Calculated properties

crystal & symmetry & case & functional & quadrupole coupling eQVzz/h of ⁷⁵As [MHz] & net spin on the atom (in its Voronoi cell) [electrons] \\
\hline
zinc-blende GaAs & F-43m & vanadium (V, which isn't a vacancy) on Ga's site, charge 0, spin 1, about Td symmetry, nucleus: As with 4 Ga at 2.45 to 2.46 Å, 6.18 Å from the atom with the most spin, mean of 12 alike & DD-PBE0 on HSE06 geometries & 1.86 & -0.003 \\